| compound | symmetry | case | theory | remark | result |
|---|---|---|---|---|---|
| gaseous Tl(Me)3 | - | from the crystal with space group P-1 | rev-vdW-DF2 | - | dipole moment 0.01 D; d_avg(Tl–C) 2.246 angstrom |
| cuprite (Cu₂O) | - | F interstitial defect (Fᵢ), with the pure elements as reservoirs | r2SCAN with HSE06 band edges | a lower state may be missing; not checked against measurements | defect formation enthalpy with the Fermi energy at midgap -1.94 eV; energetically most favorable charge state, Fermi level halfway between VBM and CBM -1 e |
| anion dissociation (SOF₂⁻ → SF₂⁻ + O, gas phase) | - | - | ωB97M-V//ωB97X-D3(BJ) | not checked against measurements | 0 K dissociation energy 5.17 eV |
| wurtzite GaN | P63mc | Nb on Ga's site, net spin 0 μB at charge +2 and 1 μB at charge +1 | DD-r2SCAN | - | configuration coordinate displacement ΔQ for the +2/+1 transition 1.39 amu^½ Å; maximum displacement of any atom between the q = +2 and q = +1 geometries 0.10 angstrom |
| TiO | P-62m | - | optB88-vdW//rev-vdW-DF2 | not checked against measurements | enthalpy of formation at 298 K from solid Ti and O₂ gas at 1 bar (harmonic approximation) -2.810 eV atom⁻¹ |
| bare TiN(100) | - | reaction Mo(MeCp)(CO)2(NO) → Mo(MeCp)(CO)2(NO)* (between the inhibitors; Mo(MeCp)(CO)2(NO) = dicarbonyl(methylcyclopentadienyl)(nitrosyl)molybdenum) at a full inhibitor layer of acetylacetone (enol) (bound by Hacac → C5H7O2* + ½ H2; 3.4 per nm²), less one molecule per cell,, 1.78 nm² cell, gas at 10 Pa | transition-state theory on optB88-vdW//r2SCAN+rVV10 | not checked against measurements; from a constrained structure, not a true saddle; the top may be a constrained point on the way into the layer; with estimated vibrations | log10 k_fwd (k_fwd in s⁻¹, adsorbed reactant) at 250 °C 4.7 |
| dissociation of adsorbed Ni(CO) into Ni* and CO* on Ni(111) | - | - | harmonic transition-state theory on RPBE//rev-vdW-DF2 | the saddle has no imaginary mode on a rigid slab | decadic logarithm of the forward rate coefficient in s⁻¹ at 200 °C 12.6; decadic logarithm of the forward rate coefficient in s⁻¹ at 300 °C 12.6; decadic logarithm of the forward rate coefficient in s⁻¹ at 400 °C 12.6; log10 of the backward rate constant in site⁻¹ s⁻¹ at 300 °C and unit coverages 11.1 |
| gas-phase reaction GaH2(NEt2) → GaH(NEt2) + H | - | - | a collision-limit estimate on r2SCAN-D4//PBE0-D3(BJ) | not checked against measurements | common logarithm of an upper bound on the high-pressure-limit rate constant in s⁻¹ at 200 °C -19.4; common logarithm of an upper bound on the high-pressure-limit rate constant in s⁻¹ at 300 °C -13.1; common logarithm of an upper bound on the high-pressure-limit rate constant in s⁻¹ at 400 °C -8.6 |
| LuAu₃Al₇ | R-3c | r2SCAN structure | DFT-HSE06 | - | ρ₀λ product along a (constant mean free path approximation) 22.6 ×10⁻¹⁶ Ω m²; (ρ₀λ)_c, constant mean free path 51.0 ×10⁻¹⁶ Ω m²; product of bulk resistivity and electron mean free path ρ0λ (constant λ, conductivity averaged over directions) 27.8 ×10⁻¹⁶ Ω m² |
| interstitial O at the 180° domain wall on (010) in polar orthorhombic (Pca21) Hf0.5Zr0.5O2 | - | with the tetragonal pattern kept and the polar layers in register, cations ordered in planes that alternate along c, charge -2, defect at (0, 0, 0.5) of the non-polar parent's cell, one defect per 53 Å² of wall | PBEsol on r2SCAN+rVV10 geometries | not checked against measurements; the defect partly reverses its neighbours; the defect changes its form as the wall passes; uncorrected for its images' field, which can attract the wall | magnitude of ΔE between the domains on either side of the wall 0.000 eV |
| interstitial H in amorphous In-Ga-Zn oxide (In:Ga:Zn = 2:2:1) | - | 168-atom sample no. 1 | HISS + transition-state theory with r2SCAN prefactors | a learned potential made the glass; the activation energy is too high, to judge by measurements | activation energy for defect diffusion (charge +1, 100–400 °C) 1.40 eV; common logarithm of the pre-exponential diffusion constant D₀ in cm² s⁻¹, charge state +1, 100 to 400 °C -0.6 |
| polar orthorhombic (Pca21) ZrO2 with Y on 12.5% of the cation sites, Ge on 6.25% of the cation sites and compensating vacancies on 3.12% of the O sites | - | stress-free, one quasi-random Zr26Y4Ge2O62 cell | DFT (LDA) | not checked against measurements; the polar phase is strongly distorted | a-axis length 5.189 angstrom; b-axis length 5.057 angstrom; unit-cell edge c 5.074 angstrom |
| Pd in place of one Sc atom 4.9 Å below the Al/Sc-terminated Al3Sc(111) surface | - | - | RPBE on rescaled rev-vdW-DF2 geometries | the same calculation in rev-vdW-DF2 missed its lab check on pure metals | Pd-for-Sc substitution energy vs. solid palladium and scandium 1.06 eV |
| Si₀.₅Ge₀.₅(100)(2×1) with one F per dimer atom | - | etch step (*Si)GeF3 + F(g) → *Si• + GeF4(g) (F• breaking the last Ge-Si back bond, from the Ge side; once the site has reacted with 2 F2), at a site where one Ge atom starts bonded to F at 1.70, F at 1.74, F at 1.75, Si at 2.38 Å, 1.22 nm² cell | HSE06-D3(BJ)//r2SCAN+rVV10 | not checked against measurements; one random arrangement of the alloy | energy of the separated products relative to the separated reactants -2.75 eV |
| free-standing (111) slab of polar orthorhombic (Pca21) HfO₂ with 5 cation layers | - | polar axis c, with 4 × (O replaced by NH) on each face per 45 Å² cell | r2SCAN on r2SCAN+rVV10 geometries | not checked against measurements; sensitive to the arrangement of H | vacuum level difference between the polar faces (positive minus negative) -1.62 eV |
| the gas-phase dissociative ionization e⁻ + SeOCl → SeO⁺ + Cl + 2 e⁻ | - | - | ωB97M-V//ωB97X-D3(BJ) | not checked against measurements | Eth (thermochemical, 0 K) 12.28 eV |
| the reaction MoCl4* → MoCl3* + Cl* on Mo(110) precovered with 23.2 B per nm² | - | 1.12 nm² cell | harmonic transition-state theory on optB88-vdW//rev-vdW-DF2 | the same calculation in rev-vdW-DF2 missed its lab check on clean surfaces' barriers; the barrier may be too low, as DFT didn't follow the whole path; may be too fast, as any rise to the separated fragments isn't counted | common logarithm of the reaction probability per molecule striking the surface from the gas at 300 °C 0.0 |
| H₂ on the CH₃-modified CuAl₂(001) slab (θ phase, aluminum termination, initial CH₃ surface density 8.2 per nm²) | - | 1.46 nm² cell | rev-vdW-DF2 | - | sum of net atomic Bader charges over the adsorbate 0.00 e; adsorption-induced work function change 0.00 eV; wavenumber of the stiffest harmonic adsorbate mode 4284 cm^-1 |
| single gas-phase pair of neutral H and Cd atoms | - | lowest electronic state found, relative to the separate atoms | scalar-relativistic LDA | not checked against measurements | interaction energy at a separation of 0.25 Å 632.7 eV; interaction energy at a separation of 0.3 Å 431.2 eV; interaction energy at a separation of 0.35 Å 300.1 eV; interaction energy at a separation of 0.4 Å 212.0 eV; interaction energy at a separation of 0.45 Å 152.0 eV; interaction energy at a separation of 0.5 Å 110.7 eV |
| free-standing (001) slab of polar orthorhombic (Pca21) ZrO₂ with 6 cation layers | - | polar axis c, with 1 × (F⁻ added on the positive face and H⁺ added on the negative face) per 27 Å² cell | HSE06 on r2SCAN+rVV10 geometries | not checked against measurements; sensitive to the arrangement of H; the k-mesh can miss a band edge | electron affinity from the bulk CBM at the positive polar surface 1.82 eV; electron affinity from the bulk CBM at the negative polar surface 2.00 eV |
| alpha-quartz SiO₂ | P3₂21 | Zr at the Si position (Zr_Si), net spin 0 μB at charge 0 and 1 μB at charge -1 | DFT-HSE06 | the same atoms are lower as another defect; such values missed their lab check | Franck–Condon relaxation energy in charge state 0 after a vertical transition from charge state -1 1.62 eV; Huang–Rhys factor on the q = 0 potential energy surface, starting from the q = -1 structure 59; effective mode energy in charge state 0, one-dimensional 0/-1 configuration coordinate 23 meV; effective mode energy in charge state -1, one-dimensional 0/-1 configuration coordinate 26 meV; emission linewidth at 0 K for hole capture by the -1 charge state 0.61 eV |
| BPSG (Si₂₈B₆P₄O₇₅ model, Si:B:P = 14:3:2) | - | one He atom, at one cell's bottleneck, in a ring of 5 Si, 1 B, 1 P and 7 O atoms, centred 2.16 Å from the nearest atom of the undisturbed glass, closest contact He to O 2.31 Å, at the transition state | r2SCAN+rVV10 | the glass is a bond-switching model | highest harmonic frequency of the guest (host atoms fixed) 420 cm^-1; rigid-host harmonic frequency ω of guest mode 2 (in descending order of frequency) 230 cm^-1 |
| gaseous ScI2 | - | name: scandium diiodide | PBE0-D3(BJ)//ωB97X-D3(BJ) | not checked against measurements; not a one-electron transition, so may not be a spectrum's first strong band; probably a little low, as the bonds to iodine come out too short | E(neutral) − E(anion) with both at the neutral equilibrium geometry 1.61 eV; vertical detachment energy (VDE) of the anion 1.62 eV |
| single gas-phase pair of neutral Cl and Sb atoms | - | lowest electronic state found, spin-unrestricted | scalar-relativistic Hartree-Fock | unlike r2SCAN's | net number of unpaired electrons at 0.4 Å 2; net number of unpaired electrons at 0.45 Å 4 |